First-principles data

tetragonal ZrNbSb in I4/mmm, tetragonal ((100) in-plane biaxial strain of +2%) was studied in r2SCAN+D3(BJ)+SOC, where its density of states within about 0.2 eV of the Fermi level equals 0.562 states/eV per atom, its energy relative to the unstrained cell equals 6.980 meV/atom and its mean in-plane stress, positive in tension equals 2.555 GPa.